First-principles data

- Si(111) covered with hydrogen except at the reacting site, band of the Si-H stretch of SiH bonded to three Si (one mode per cell) at the reacting site after the step PH3(g) → PH2* + H* (at two neighbouring top atoms (bare Si and bare Si)), cell covering 1.2 square nanometres: rev-vdW-DF2 (remark: not checked against measurements; the product may have lower forms) out-of-plane IR intensity per cell 11 km/mol
- α-cristobalite SiO2(101) with a surface NH2 density of 4.9 nm⁻², band of the C-H stretch of CH2 bonded to C and N (mixed with the antisymmetric C-H stretch of CH3 bonded to C; the higher in wavenumber of 2 such; one mode per cell) at the reacting site after the step N-H* + Hf(NEtMe)4 → N-Hf(NEtMe)3* + HNEtMe, cell covering 1.6 square nanometres: rev-vdW-DF2 (remark: not checked against measurements; one of several forms of this termination; the product may have lower forms) out-of-plane IR intensity per cell 2.9 km/mol
- (0001) surface of β-Si3N4 bearing 6.0 NH2 and 6.0 NH per square nanometer, band of the symmetric N-H stretch of weakly hydrogen-bonded NH2 bonded to Si (2 modes per cell) at the reacting site before the step N-H* + SiH3(NiPr2) → N-SiH3* + HNiPr2, cell covering 1.5 square nanometres: r2SCAN+rVV10 (remark: not checked against measurements) out-of-plane IR intensity per cell 0.0 km/mol